DFT results

Task: estimate the DFT (PBE) result for PdNiGe₂ (palladium nickel germanide) (Pmn2₁) ((010) in-plane biaxial strain of -2.4%, no out-of-plane cell relaxation).
Answer: average nearest-neighbour interatomic distance 2.405 Å, shortest Ge–neighbor distance in the first coordination shell 2.404 Å and longest Ge bond length in the first coordination shell 2.868 Å

Task: estimate the DFT (PBE) result for CaHBr (calcium hydride bromide) (P6₃/mmc) (same cell size and shape as CaHI).
Answer: average nearest-neighbour interatomic distance 2.674 Å and ⟨d_NN⟩ (Br site, 12-fold coordination) 3.346 Å

Q: What does PBEsol+D3 give for LiAlH₄ (lithium aluminum hydride) (P-43m) (ε_biax = +0.75% in the (110) plane)?
A: The computed min. direct gap is 5.079 eV.

Q: What does PBE+rVV10L give for Ba2ZrPbO6 (Fm-3m) (-3% biaxial strain in the (001) plane) (remark: doubtful)?
A: The reciprocal of the direction-averaged inverse hole effective mass is 1.201 m_e.